Task: estimate the PBEsol result for Si2GeN4 in P21/m (ε_[100] = +2%, uniaxial).
Answer: hole conductivity effective mass (directional harmonic mean) 1.150 mₑ

Q: What does WC give for MgZn2Se3 in Imm2 (ε_[001] = +4.5%, uniaxial)?
A: The hole conductivity effective mass (directional harmonic mean) is 0.299 mₑ, the ΔE vs. the undeformed cell is 5.761 meV/atom and the axial stress under uniaxial loading (tensile positive) is 1.799 GPa.